Computed values

## bare Mo(110) surface, band of the C-H stretch of CH3 bonded to Mo and Si (the higher in wavenumber of 2 such; 2 modes per cell) at the reacting site after the step SiMe3(NMe2) → SiMe3* + NMe2*, 1.1 nm² cell
r2SCAN+rVV10 results
remark: not checked against measurements; the product may have lower forms
infrared intensity (per cell, field normal to the surface): 9.6 km/mol

## hydroxylated h-La₂O₃(0001) (10.0 OH nm⁻²), band of the symmetric La-O stretch of OH bonded to Hf and two La (mixed with the skeletal bend at Hf bonded to three Cl and three O; one mode per cell) at the reacting site before the step O-HfCl3* + H2O → O-HfCl2(OH)* + HCl (earlier: HfCl4 binds at O-H and loses Cl as HCl), 1.2 nm² cell
GGA-PBEsol results
remark: not checked against measurements; one of several forms of this termination; less sure, as it couples to atoms that were held
infrared intensity (per cell, field normal to the surface): 8.6 km/mol

## amorphous InGaZnO₄ with 6.9 OH/nm², band of the Ga-O stretch of O bonded to Ga and Si (mixed with the symmetric Si-O stretch of O bonded to Ga and Si; the lower in wavenumber of 2 such; one mode per cell) at the reacting site after the step O-H* + O-SiMe2(NMe2)* → (O)2SiMe2* + HNMe2 (earlier: SiMe2(NMe2)2 binds at O-H and loses NMe2 as HNMe2), 1.2 nm² cell
GGA-PBEsol results
remark: not checked against measurements; one small patch, and a learned potential made the glass; the product may have lower forms; rough, from few k-points
infrared intensity (per cell, summed over both in-plane directions): 59 km/mol

## bare Ru(0001) surface, band of the rock of CH3 bonded to O (2 modes per cell) at the reacting site before the step OMe* → O* + CH3* (earlier: OMe is adsorbed alone), 1.0 nm² cell
rev-vdW-DF2 results
remark: not checked against measurements
infrared intensity (per cell, field normal to the surface): 0.0 km/mol

## clean Si(001)-2×1, band of the scissor of AsH2 bonded to Si (one mode per cell) at the reacting site after the step AsH3(g) → AsH2* + H* (at the two atoms of one dimer (bare Si and bare Ge)), 2.4 nm² cell
rev-vdW-DF2 results
remark: not checked against measurements; the product may have lower forms
infrared intensity (per cell, field normal to the surface): 0.3 km/mol

## OH/H-terminated AlN(10-10) (one OH on each surface Al, one H on each surface N), band of the antisymmetric Al-N stretch of NH bonded to three Al (9 modes per cell), 0.9 nm² cell
GGA-PBEsol results
remark: not checked against measurements; rough, from few k-points
infrared intensity (per cell, summed over both in-plane directions): 2000 km/mol

## hydroxylated α-Al2O3(0001), with 15.3 bridging OH per nm², band of the symmetric Al-C stretch of CH3 bonded to Al (3 modes per cell) at the reacting site after the step O-SiMe3* + Al2Me6 → O-Al2Me5* + SiMe4 (earlier: SiMe3(NMe2) binds at O-H and loses NMe2 as HNMe2), 1.4 nm² cell
rev-vdW-DF2 results
remark: not checked against measurements; the product may have lower forms; less sure, as it couples to atoms that were held
infrared intensity (per cell, field normal to the surface): 19 km/mol

## clean Si₀.₇₅Ge₀.₂₅(001)-2×1, band of the bend of SiH bonded to Ge and two Si (2 modes per cell) at the reacting site after the step GeH4(g) → GeH3* + H* (at the two atoms of one dimer (bare Si and bare Si)), 2.4 nm² cell
rev-vdW-DF2 results
remark: not checked against measurements; the product may have lower forms
infrared intensity (per cell, field normal to the surface): 0.3 km/mol